| Formula | Symmetry | Case | measured | Theory | Result |
|---|---|---|---|---|---|
| SmAuBi2 | P4/nmm | - | - | the free ion's multiplets | free f ion's effective moment at 300 K 1.6 μB |
| LiTe2 | No. 164 | - | - | r²SCAN+rVV10 | density 5.68 g/cm³; cohesive energy 2.48 eV/atom; states at Fermi level 0.582 per eV per atom |
| ScMg2Zr2 | No. 139 | - | - | isotropic Eliashberg theory in PBEsol | superconducting temperature by isotropic Eliashberg theory 0.9 K |
| Y2ZrO5 | P21/c | - | - | DFT-r2SCAN | static dielectric constant 28.7 |
| ThB2 | No. 191 | - | - | phonons alone in r²SCAN, at 300 K | mean free path of electrons at 300 K in r2SCAN 13.3 nm |
| BaNiSn3 | No. 107 | - | - | phonons alone in PBEsol, at 300 K | mean free path of electrons at 300 K 10.9 nm |
| LaFeF6 | No. 143 | - | - | r²SCAN+U | net magnetic moment 0.00 μB per atom |
| Na3PaTe4 | No. 65 | - | - | r²SCAN, of the electrons alone, at long wavelengths | birefringence 0.488; refractive index 2.625 |
| BaSbSe2I | No. 19 | - | - | DD-r²SCANH with spin-orbit coupling | excess of the least direct gap over the band gap by DD-r2SCANH 0.60 eV |
| Ba2CuSe | No. 63 | - | - | DFT-r2SCAN | formation energy -1.14 eV per atom |
| PdAsS | No. 31 | - | - | DFT-r2SCAN | share of sunlight that a flat surface absorbs 51 %; plasmonic quality −ε1/ε2 at 633 nm 0.00; reflectance at 633 nm 40 % |
| LuRu2Si2 | No. 139 | - | - | r²SCAN, from the optical spectrum | plasma energy of the free electrons 4.67 eV |
| CaTh3As4 | No. 221 | element: Th | - | PBEsol, harmonic | lowest optical phonon at Γ (negative if imaginary) by PBEsol 66 cm⁻¹; highest phonon at Γ without the LO shift by PBEsol 208 cm⁻¹; lowest phonon among the waves that double the cell (negative if imaginary) by PBEsol 43 cm⁻¹; most imaginary phonon (negative, or 0 if there is none) by PBEsol 0 cm⁻¹; top of the phonon spectrum by PBEsol 209 cm⁻¹; mean phonon frequency by PBEsol 137 cm⁻¹ |
| MgTiRh2 | Fm-3m | - | - | DFT-r2SCAN | phonon-limited resistivity at 300 K along the best direction in r2SCAN 13.65 μΩ cm; ratio of the highest to the lowest resistivity by direction in r2SCAN 1; phonon-limited resistivity at 77 K by Ziman's formula in r2SCAN 1.81 μΩ cm; rise of the phonon-limited resistivity with temperature at 300 K in r2SCAN 0.375 % per K; Drude lifetime of the electrons at 300 K in r2SCAN 71.4 fs; plasma energy in r2SCAN 2.24 eV |
| RbScTe2 | No. 166 | - | - | r²SCAN's bands fitted to HSE06's (with spin-orbit coupling) | band gap of the bands used, in HSE06 with spin-orbit coupling 1.27 eV |
| chalcopyrite ZnSnAs2 | - | - | band gap = 0.7 eV | DFT-r2SCAN | theoretical band gap 0.31 eV |